Calculated properties

At the r²SCAN+rVV10 shifted to the HSE06 gap level, monoclinic silver cadmium chloride Ag₂Cd₃Cl₈ [C2/m] shows an index of refraction at 589 nm approximately perpendicular to the bc-plane of 1.89, a refractive index for 589 nm light polarised parallel to the b-axis of 1.93 and a refractive index at 589 nm at 7° to the c axis of 1.93.

According to r²SCAN shifted to the HSE06 gap, monoclinic bismuth aluminum oxide BiAlO₃ [P2₁/c] has a refractive index for 589 nm light polarised parallel to the b-axis of 2.05, a refractive index at 589 nm at 14° to the c axis of 2.08 and an index of refraction at 42° to the a-axis for a wavelength of 589 nm of 2.16.

At the r²SCAN shifted to the HSE06 gap level, orthorhombic calcium titanium oxide Ca₂TiO₄ [Fddd] shows a refractive index n along [100] at λ = 589 nm of 1.87, a refractive index for 589 nm light polarised parallel to the b-axis of 1.93 and a refractive index along the c axis at 589 nm of 1.85.

According to r²SCAN+rVV10 shifted to the HSE06 gap, Mg3(PO4)2·8H2O [C2/m] has an index of refraction at 15° to the a-axis for a wavelength of 589 nm of 1.54, a refractive index for 589 nm light polarised parallel to the b-axis of 1.56 and a refractive index at 589 nm at 30° to the c axis of 1.57. When Mg3(PO4)2·8H2O (C2/m) is measured, the refractive index is 1.52 (bobierrite, at 589 nm, middle principal value).

At the r²SCAN+rVV10 shifted to the HSE06 gap level, KTlAgCl6 [C2] shows an index of refraction at 32° to the a-axis for a wavelength of 589 nm of 1.66, a refractive index at 589 nm at 38° to the c axis of 2.09 and a refractive index for 589 nm light polarised parallel to the b-axis of 2.24.

According to r²SCAN shifted to the HSE06 gap, tetragonal cesium mercury fluoride Cs₄Hg₃F₁₀ [I4/mmm] has a real part of the refractive index at 589 nm with the electric field perpendicular to c of 1.66 and a refractive index along the c axis at 589 nm of 1.67.

At the r²SCAN shifted to the HSE06 gap level, monoclinic calcium actinium technetium nitride CaAcTcN₄ [P2₁/m] shows a refractive index for 589 nm light polarised parallel to the b-axis of 2.60, an index of refraction at 15° to the a-axis for a wavelength of 589 nm of 2.73 and a refractive index at 589 nm at 35° to the c axis of 2.82.

At the r²SCAN shifted to the HSE06 gap with spin–orbit coupling level, tetragonal Pb₂BaBrF₅ [P4/nmm] shows a real part of the refractive index at 589 nm with the electric field perpendicular to c of 1.99 and a refractive index along the c axis at 589 nm of 1.94.

At the r²SCAN+rVV10 shifted to the HSE06 gap level, BiMnSe2Br [Pnma] shows a refractive index n along [100] at λ = 589 nm of 3.25, a refractive index for 589 nm light polarised parallel to the b-axis of 3.65 and a refractive index along the c axis at 589 nm of 3.47.

According to r²SCAN+rVV10 shifted to the HSE06 gap, triclinic C₉H₁₁ClN₂O [P1̄] has an index of refraction at 8° to the a-axis for a wavelength of 589 nm of 1.55, an index of refraction at 589 nm along a principal axis tilted 32° from b of 1.85 and a refractive index at 589 nm at 49° to the c axis of 2.08.

At the r²SCAN shifted to the HSE06 gap with spin–orbit coupling level, trigonal rubidium potassium lead antimonide RbKPb₂Sb₂ [P3m1] shows a real part of the refractive index at 589 nm with the electric field perpendicular to c of 4.03 and a refractive index along the c axis at 589 nm of 2.89.

According to r²SCAN+rVV10 shifted to the HSE06 gap, monoclinic cesium cadmium oxide Cs₆Cd₂O₅ [Cm] has a refractive index at 589 nm at 42° to the c axis of 1.89, a refractive index for 589 nm light polarised parallel to the b-axis of 2.01 and an index of refraction at 42° to the a-axis for a wavelength of 589 nm of 2.04.

At the r²SCAN shifted to the HSE06 gap with spin–orbit coupling level, trigonal sodium thallium thorium chloride NaTlThCl₆ [P3̄1c] shows a real part of the refractive index at 589 nm with the electric field perpendicular to c of 1.76 and a refractive index along the c axis at 589 nm of 1.75.

According to r²SCAN+rVV10 shifted to the HSE06 gap, Ac2SiI2 [R-3m] has a real part of the refractive index at 589 nm with the electric field perpendicular to c of 1.97 and a refractive index along the c axis at 589 nm of 2.93.

At the r²SCAN+U+rVV10 shifted to the HSE06 gap level, RbCdVBr6 [C2] shows a refractive index at 589 nm at 16° to the c axis of 1.86, an index of refraction at 589 nm along a principal axis tilted 10° from b of 1.91 and an index of refraction at 19° to the a-axis for a wavelength of 589 nm of 1.91.

At the r²SCAN shifted to the HSE06 gap level, monoclinic ScYO₂Se [P2₁/m] shows an index of refraction at 589 nm approximately perpendicular to the bc-plane of 2.30, a refractive index for 589 nm light polarised parallel to the b-axis of 2.34 and a refractive index at 589 nm at 5° to the c axis of 2.47.

According to r²SCAN shifted to the HSE06 gap, monoclinic calcium scandium plutonium nitride Ca₂ScPuN₄ [P2/m] has a refractive index at 589 nm nearly normal to the ab plane of 2.80, a refractive index for 589 nm light polarised parallel to the b-axis of 3.09 and an index of refraction at 9° to the a-axis for a wavelength of 589 nm of 3.51.

According to r²SCAN shifted to the HSE06 gap with spin–orbit coupling, tetragonal Bi₂O₂Se [I4/mmm] has a real part of the refractive index at 589 nm with the electric field perpendicular to c of 4.55 and a refractive index along the c axis at 589 nm of 3.77.

According to r²SCAN+rVV10 shifted to the HSE06 gap, Hg2CdS3 [Cc] has an index of refraction at 3° to the a-axis for a wavelength of 589 nm of 2.71, a refractive index for 589 nm light polarised parallel to the b-axis of 2.72 and a refractive index at 589 nm nearly normal to the ab plane of 2.73.

At the r²SCAN+U shifted to the HSE06 gap level, trigonal strontium cobalt osmium oxide SrCoOsO₆ [P312] shows a real part of the refractive index at 589 nm with the electric field perpendicular to c of 2.93 and a refractive index along the c axis at 589 nm of 2.94.

At the r²SCAN shifted to the HSE06 gap with spin–orbit coupling level, trigonal cesium calcium bismuth chloride CsCaBiCl₆ [P312] shows a real part of the refractive index at 589 nm with the electric field perpendicular to c of 1.82 and a refractive index along the c axis at 589 nm of 1.81.

At the r²SCAN+U shifted to the HSE06 gap level, AgCoF4 [P21/c] shows an index of refraction at 3° to the a-axis for a wavelength of 589 nm of 4.06, a refractive index at 589 nm nearly normal to the ab plane of 2.42 and a refractive index for 589 nm light polarised parallel to the b-axis of 3.64.

According to r²SCAN+U shifted to the HSE06 gap, trigonal barium manganese titanium oxide Ba₃MnTi₂O₉ [P3̄m1] has a real part of the refractive index at 589 nm with the electric field perpendicular to c of 2.52 and a refractive index along the c axis at 589 nm of 2.53.

At the r²SCAN+rVV10 shifted to the HSE06 gap level, MgGe2Br6 [C2/m] shows an index of refraction at 32° to the a-axis for a wavelength of 589 nm of 2.29, a refractive index for 589 nm light polarised parallel to the b-axis of 2.39 and a refractive index at 589 nm at 44° to the c axis of 2.40.

According to r²SCAN+rVV10 shifted to the HSE06 gap, monoclinic rubidium erbium tin telluride RbErSnTe₃ [P2₁/m] has a refractive index for 589 nm light polarised parallel to the b-axis of 3.44, a refractive index at 589 nm at 15° to the c axis of 2.93 and an index of refraction at 34° to the a-axis for a wavelength of 589 nm of 3.19.

According to r²SCAN shifted to the HSE06 gap with spin–orbit coupling, monoclinic bismuth tin sulfide Bi₂SnS₄ [C2/m] has an index of refraction at 589 nm approximately perpendicular to the bc-plane of 3.63, a refractive index for 589 nm light polarised parallel to the b-axis of 4.10 and a refractive index at 589 nm at 8° to the c axis of 4.21.

At the r²SCAN shifted to the HSE06 gap level, tetragonal Sc₂Sr₃O₅Se [P4/mmm] shows a real part of the refractive index at 589 nm with the electric field perpendicular to c of 2.11 and a refractive index along the c axis at 589 nm of 2.13.

At the r²SCAN shifted to the HSE06 gap level, monoclinic potassium thulium scandium oxide K₃TmSc₂O₆ [C2/m] shows a RI (λ = 589 nm, ⊥ ab plane) of 1.81, a refractive index n along [100] at λ = 589 nm of 1.89 and a refractive index for 589 nm light polarised parallel to the b-axis of 1.89.

At the r²SCAN shifted to the HSE06 gap level, rhombohedral FrTlS₂O₈ [R3̄] shows a real part of the refractive index at 589 nm with the electric field perpendicular to c of 1.71 and a refractive index along the c axis at 589 nm of 1.74.

At the r²SCAN shifted to the HSE06 gap level, Ce2SbON [I-4m2] shows a real part of the refractive index at 589 nm with the electric field perpendicular to c of 2.07 and a refractive index along the c axis at 589 nm of 2.54.

At the r²SCAN shifted to the HSE06 gap level, tetragonal Ti₃Pt₄Bi₄ intermetallic [I4̄2m] shows a real part of the refractive index at 589 nm with the electric field perpendicular to c of 5.33 and a refractive index along the c axis at 589 nm of 5.26.

At the r²SCAN+rVV10 shifted to the HSE06 gap level, Ag2CdGeTe2Se2 [C2] shows a refractive index for 589 nm light polarised parallel to the b-axis of 2.91, a refractive index along the c axis at 589 nm of 2.92 and a RI (589 nm, ⊥ bc plane) of 3.73.